Simulation summary

We ran PET-MAD-S 1.6 (machine-learned potential) on a neutral Cu-on-Al antisite defect (CuAl) (next to 6 Al and 6 Cu) in NiCu2Al2 (space group R3m, no. 160) (35-atom supercell, referenced to the pure elements) and found that its defect formation enthalpy ΔH_f is -0.16 eV.
We ran PET-OMat-S (machine-learned potential) on a neutral Pt-on-Ag antisite defect (PtAg) in Pt2AgS3 (space group P-3m1, no. 164) (36-atom supercell, referenced to the pure elements) and found that its defect formation enthalpy ΔH_f is 1.05 eV.
We ran DFT-PBEsol on a neutral Ti vacancy in TiW2 (space group I4/mmm) (27-atom cell, W-rich) and found that its defect formation enthalpy ΔH_f is 4.28 eV.
We ran DFT-PBEsol on a neutral Al-on-Ru antisite defect (AlRu) in RuPtZnAl (space group F-43m, no. 216) (32-atom supercell, referenced to the pure elements) and found that its defect formation enthalpy ΔH_f is 0.38 eV.
When Fe2Co3 (space group P3m1, no. 156) is calculated with PBEsol+DMFT, the maximum long-time d-shell magnetic moment in the paramagnetic phase is 1.180 μ_B and the maximum short-time (τ = 0) d-shell moment is 2.144 μ_B.
We ran hybrid DFT (HSE06) on the (100) PtPd3 surface (space group I4/mmm, no. 139) (7.8-Å-thick slab) (remark: doubtful: it includes the strain energy of another functional's geometry) and found that its surface energy per unit area is 1.56 J/m^2.
We ran DFT-PBEsol on a neutral Mn-on-Sc antisite in Sc2MnTeO8 (space group Cmmm) (24-atom cell) (remark: doubtful: the cell isn't fully relaxed) and found that its total spin magnetic moment of the cell is 9.482 μ_B and its largest atomic spin magnetic moment is 2.904 μ_B.
When Ta substituting for Mn in L12 MnPt3 (space group Pm-3m) (1 in 8) is calculated with SevenNet-0 (machine-learned potential), the substitutional energy is -1.67 eV.